Calculated properties

Compound, Case, Method, Fe-C distance (center to ligand) [Å], Fe-O distance (center to ligand) [Å], C-Fe-C angle [degrees], Smallest C-Fe-O angle [degrees], Largest C-Fe-O angle [degrees]
gaseous Fe(CO)3(thf), name: tricarbonyl(tetrahydrofuran)iron, ωB97X-D3(BJ), 1.838, 2.064, 99, 117, 122